{"formula": "Cd3Zn3S2Se4", "sg": "P3m1", "case": "uniaxial [1-100] strain of -0.8%", "xc": "HSE06", "unit-cell edge length a [Å]": 4.092, "lattice parameter c [Å]": 20.41, "mass density [g/cc]": 5.096, "mean nearest-neighbour distance [Å]": 2.478, "shortest center-to-vertex distance in the Cd coordination polyhedron [Å]": 2.532, "longest Cd bond length in the first coordination shell [Å]": 2.655}
{"formula": "LaGaSe2", "sg": "Pm", "xc": "HSE06", "electron band mass [mₑ]": 0.40}